Calculations on the point defect Sn_In (next to 4 As) in In5As3S3 (space group Pm, No. 6) (substituted fraction x = 1/15) with DFT-LDA (remark: doubtful: it includes the strain energy of another functional's geometry) yield a substitutional energy of 0.9 eV. With DFT (PBEsol), we obtain for the point defect Hf_Zr× in Ca2HfZrSb4 (space group P2/m, No. 10) (32-atom supercell, referenced to the pure elements) a defect formation enthalpy ΔHf of 0.3 eV.